Calculated properties

Q: What does r2SCAN give for interstitial Sc in Al3Sc (space group Pm-3m) (remark: this method missed its lab check on diffusion in compounds; its lowest form is Sc on Al's site plus Al interstitial)?
A: The migration barrier Em is 0.72 eV, the activation energy for diffusion (formation + migration), stoichiometric crystal at 300 °C is 5.06 eV and the saddle-point energy relative to the unreconstructed defect is 0.58 eV.

Task: estimate the DD-PBE0 result for diffusion of the Al interstitial or interstitialcy along the Σ5 (310)[001] symmetric tilt grain boundary in diamond-cubic Si (charge +1) (remark: not checked against measurements; no finite-size charge correction).
Answer: activation energy for migration along [001] 0.48 eV